At the DFT-HSE06 level, Sc on Al's site next to a vacancy of N in wurtzite AlN (P63mc) (remark: shallow levels aren't counted) shows a highest stable charge of 3 e and a lowest stable charge of -2 e. According to DFT-r2SCAN, the tetragonal FePd₇ (101) surface (I4/mmm) (top layer Pd, then Pd, Pd, Pd, Pd, Pd and Fe and, on the other side, top layer Pd, then Fe) has a mean surface energy of 1.89 J/m² and a mean tensile surface stress averaged over directions of 1.8 N/m.